Compound; Symmetry; Case; Functional; Remark; Result
alpha-quartz SiO2; P3221, No. 154; P–vacancy defect pair (P_Si–V_O), net spin 0 μB at charge +3 and 1 μB at charge +2, in a metastable form at charge +3; r2SCAN; "the pair isn't bound at some charges; an unsure charge correction; the carrier changes its orbital on the way; one charge would lose its carrier to a band; such barriers missed their lab check, and real ones can be far lower"; E_b,p (classical, CC diagram, q = +2 before capture) 1.08 eV
monoclinic HfO2; P21/c; N on O's site next to interstitial H, on the O site with 4 Hf neighbours at a mean 2.20 Å, net spin 1 μB at charge -1 and 0 μB at charge -2, in a metastable form at charge -1; r2SCAN; "one charge is never the lowest (negative U); the pair isn't bound at some charges; such barriers missed their lab check, and real ones can be far lower"; "classical barrier for electron capture at charge state -1 (configuration-coordinate diagram) 0.05 eV; Marcus barrier for electron capture in charge state -1 0.08 eV"